{"compound": "CsHoS2", "space_group": "R-3m", "method": "r2SCAN+rVV10", "mean atomic volume [A^3/atom]": 28.2}
{"compound": "Cu2O(SeO3)2", "space_group": "Pba2", "method": "r2SCAN+rVV10 shifted to the HSE06 gap", "refractive index for 589 nm light polarised parallel to the a-axis": 3.18, "nb(589 nm)": 2.90, "index of refraction for c-polarized light (589 nm)": 2.64}
{"compound": "AgZn5Al", "space_group": "C2/c", "method": "r²SCAN", "average Bader charge of Ag [e]": -0.29, "average Bader charge of Zn [e]": -0.11, "average Bader charge of Al [e]": 0.83}
{"compound": "Tl2ReBr4Cl2", "space_group": "C2/m", "method": "r2SCAN+rVV10", "mh at 6° to [001] [m₀]": 1.4, "effective mass of holes in the b direction [m₀]": 2.9, "hole effective mass at 6 degrees from the direction perpendicular to the bc plane [m₀]": 5.6}
{"compound": "C28H18Eu2N4O16S2", "space_group": "P-1", "method": "r2SCAN+rVV10", "theoretical Eg (insulating spin channel) [eV]": 3.11}
{"compound": "Li(O2)4", "space_group": "R-3m", "method": "r2SCAN+rVV10", "lightness (L*)": 33, "a*": -3, "CIELAB b* (+ yellow, − blue)": -17, "chroma (C*ab)": 17}
{"compound": "C10H10N2S6", "space_group": "P-1", "method": "r2SCAN+rVV10", "mh* (8° from a) [m₀]": 1.3, "hole effective mass at 9° from [1−11] [m₀]": 3.6, "hole effective mass at 26° from [011] [m₀]": 7.4}
{"compound": "FeNbS5", "space_group": "P21/m", "method": "r2SCAN+rVV10", "⟨V_Bader⟩(Fe) [Å3]": 9.7, "⟨V_Bader⟩(Nb) [Å3]": 11.5, "⟨V_Bader⟩(S) [Å3]": 22.4}
{"compound": "Cu5Au6Ga", "space_group": "Immm", "method": "r²SCAN", "ρλ along the worst axis [×10⁻¹⁶ Ω m²]": 9.20}
{"compound": "BaPd2Al9", "space_group": "P6/mmm", "method": "r²SCAN", "real part of the dielectric constant at a wavelength of 633 nm": -3.4, "ε″(633 nm)": 42}
{"compound": "Na2PuO2Cl4", "space_group": "C2/m", "method": "r²SCAN", "electron effective mass along the b axis [m₀]": 3.4}
{"compound": "BiInCl4", "space_group": "C2/c", "method": "HSE", "theoretical band gap [eV]": 3.01}
{"compound": "YTi6Sn4", "space_group": "R-3m", "method": "r²SCAN", "plasma frequency [eV]": 2.48, "√⟨v_F²⟩ [×10⁵ m/s]": 2.80, "electrical resistivity times electron MFP [×10⁻¹⁶ Ω m²]": 24.3, "lowest Drude plasma frequency [eV]": 1.83, "ħω_p (max) [eV]": 2.75, "resistivity × MFP along the best axis [×10⁻¹⁶ Ω m²]": 20.5}
{"compound": "Bi2Sb2Te3Se3", "space_group": "R3m", "method": "r2SCAN+rVV10", "⟨V_Bader⟩(Bi) [Å3]": 25.1, "⟨V_Bader⟩(Sb) [Å3]": 24.6, "⟨V_Bader⟩(Te) [Å3]": 39.4, "⟨V_Bader⟩(Se) [Å3]": 30.8}
{"compound": "LiIrCdH6", "space_group": "F-43m", "method": "r²SCAN", "convex hull distance ΔE_hull [meV atom⁻¹]": 0.0, "cohesive energy Ec [eV/atom]": 2.92, "crystal density [g/cm³]": 6.75, "formation energy per atom including spin-orbit coupling [eV/atom]": -0.277}
{"compound": "InGa2", "space_group": "Imma", "method": "r²SCAN", "plasma frequency [eV]": 8.03, "√⟨v_F²⟩ [×10⁵ m/s]": 11.3, "electrical resistivity times electron MFP [×10⁻¹⁶ Ω m²]": 8.96, "lowest Drude plasma frequency [eV]": 7.86, "ħω_p (max) [eV]": 8.15, "resistivity × MFP along the best axis [×10⁻¹⁶ Ω m²]": 8.78}
{"compound": "Mg4IrSn", "space_group": "P-1", "method": "r²SCAN", "single-crystal elastic constant C24 [GPa]": 1.9, "single-crystal elastic constant C25 [GPa]": -2.2, "single-crystal elastic constant C26 [GPa]": 2.5, "single-crystal elastic constant C34 [GPa]": 9.2, "single-crystal elastic constant C35 [GPa]": -4.7, "single-crystal elastic constant C36 [GPa]": 0.9}
{"compound": "SiTe", "space_group": "Cmc21", "method": "r2SCAN+rVV10", "m*_DOS,h [m₀]": 3.5, "valence band effective density of states Nv at 300 K [cm⁻³]": 1.6e+20, "energy separation ΔE to the next valence band [eV]": 0.26}
{"compound": "BaCa2PtO5", "space_group": "Immm", "method": "r²SCAN", "band gap pressure coefficient [meV/GPa]": 16.9, "theoretical volumetric deformation potential of the energy gap [eV]": -2.18, "theoretical volume deformation potential of the minimum direct band gap [eV]": -3.79, "bulk modulus −V(∂P/∂V) [GPa]": 129}
{"compound": "Ca2CuAg", "space_group": "Amm2", "method": "r²SCAN", "reflectance dip wavelength [nm]": 720, "reflectivity at the dip wavelength [%]": 64}
{"compound": "Y3Ga4Si2", "space_group": "C2/m", "method": "r²SCAN", "Y 4d contribution to N(EF) in states per eV per Y atom": 0.47, "Ga 4s contribution to N(EF) in states per eV per Ga atom": 0.011, "Ga 4p contribution to N(EF) in states per eV per Ga atom": 0.11, "Si 3p contribution to N(EF) in states per eV per Si atom": 0.090}
{"compound": "ScRhPtCu", "space_group": "Pmmm", "method": "r²SCAN", "reflectance at 450 nm [%]": 58, "reflectance at 550 nm [%]": 57, "reflectance at 633 nm [%]": 57, "reflectance at 650 nm [%]": 58}
{"compound": "Sr2ZnRuO6", "space_group": "I4/m", "method": "r²SCAN", "crystal density [g/cm³]": 5.95}
{"compound": "RbKVSeS2", "space_group": "C2/m", "method": "r2SCAN+rVV10", "mean atomic volume [A^3/atom]": 29.3}
{"compound": "Mg8RuAu2", "space_group": "Immm", "method": "r²SCAN", "lightness (L*)": 82, "a*": 0.00, "CIELAB b* (+ yellow, − blue)": -1, "chroma (C*ab)": 1}
{"compound": "Pt2SbTe", "space_group": "R3m", "method": "r2SCAN+rVV10", "real part of the dielectric constant at a wavelength of 633 nm": -13, "ε″(633 nm)": 19}
{"compound": "Cs2(SeH)I", "space_group": "P21/m", "method": "r2SCAN+rVV10", "electron density-of-states effective mass [m₀]": 0.54, "effective density of states in the conduction band at 300 K [cm⁻³]": 1e+19, "energy difference between the first and second conduction bands [eV]": 0.37, "hole effective mass [m₀]": 3.2, "m*_DOS,h [m₀]": 5.0, "valence band effective density of states Nv at 300 K [cm⁻³]": 2.8e+20}
{"compound": "NdNi2B2C", "space_group": "I4/mmm", "method": "r²SCAN", "absolute value of eQV_zz/h at the boron nucleus [MHz]": 1.18, "highest B NQR frequency [MHz]": 0.588, "main component Vzz of the EFG tensor at C [×10²¹ V/m²]": -2.00, "asymmetry parameter of the electric field gradient at C": 0.00}
{"compound": "Cs2O", "space_group": "P-3m1", "method": "r2SCAN+rVV10", "me* (∥ ab) [m₀]": 0.38, "electron effective mass me* along the c direction [m₀]": 0.43}
{"compound": "Ni3Cu", "space_group": "Pmmm", "method": "r²SCAN", "DOS at EF [per eV per atom]": 1.08}
{"compound": "MnFePtAl", "space_group": "F-43m", "method": "r²SCAN", "plasma frequency [eV]": 3.43, "√⟨v_F²⟩ [×10⁵ m/s]": 4.05, "electrical resistivity times electron MFP [×10⁻¹⁶ Ω m²]": 19.3, "spin polarisation of the current [%]": 47}
{"compound": "ScPd8Bi2", "space_group": "Immm", "method": "r²SCAN", "absolute value of eQV_zz/h at the bismuth nucleus [MHz]": 196, "highest Bi NQR frequency [MHz]": 31.9}